compound	case	method	remark	¹⁷O quadrupolar coupling constant C_Q [MHz]	quadrupole asymmetry parameter η
InGaZnO4 quenched into the amorphous state at 270 K ps⁻¹	O atom (neighbours Zn at 1.90 Å (which has 4 O), Zn at 2.00 Å (4 O), Zn at 2.02 Å (5 O), Zn at 2.10 Å (4 O); 2.6 Å from the defect) at interstitial H (charge -1; as H on metal; nearest metals Zn at 1.7 Å, Zn at 1.7 Å, Zn at 2.4 Å, Zn at 2.5 Å and Zn at 3.0 Å)	HSE06 on r²SCAN geometries	such values missed their lab check; a learned potential made the glass; usually not the lowest form at this charge	4.53	0.33